Simulation summary

HSE06 gives iron substituting for vanadium (Fe_V) (next to 4 C and 2 N) in Ti₄V₂C₃N₃ (P4mm) (1 in 8) a net μ_spin per cell of 10.41 μ_B and a largest local magnetic moment (spin contribution) of 3.349 μ_B.